First-principles data

According to r2SCAN meta-GGA, a neutral Gd-on-Pd antisite in GdPd2O4 (I41/a) (28-atom cell, from the pure elements) has an energy of formation of -6.06 eV.
At the HISS level, a (112̄0) slab of rhombohedral CsAuF₆ (R3̄, rhombohedral) (8.0 Å slab) shows a calculated band gap of 5.56 eV.
At the DFT-LDA level, the neutral point defect As(Al) (site 1 of 5) in trigonal GaAl₅As₅Sb (P3m1, trigonal) (48 atoms per supercell) shows a total magnetic moment per cell of 0.000 μ_B and a maximum site-projected spin moment of 0.000 μ_B.
According to PBEsol+DMFT, the point defect Ni(Ge) in β-Ge₃N₄ (P6₃/m, hexagonal) (doped with 16.7% nickel) has a largest long-lived d-shell local moment in the paramagnetic state of 0.568 μ_B and a max. d-shell μ_inst of 1.394 μ_B.
At the r2SCAN meta-GGA level, the (110) surface of Y2ZnAl (P4/mmm) (10.0 Å film) shows a surface formation energy of 1.18 J m⁻².
According to r2SCAN+SOC, a (110) slab of tetragonal BaCaZn (P4/nmm, tetragonal) (8.1 Å slab) has a work function Φ of 2.56 eV.
According to r2SCAN meta-GGA, orthorhombic Y₂ScAu (Imm2, orthorhombic) has a N(E) within ~0.2 eV of E_F of 0.852 states/eV per atom and a Fermi velocity averaged over the Fermi surface of 3.070 10⁵ m/s.
At the HSE12s level, Ta substituting for Mo in Mo2GaC MAX phase (P63/mmc) (1 in 16) shows a N(E) within ~0.4 eV of E_F of 0.457 states/eV per atom.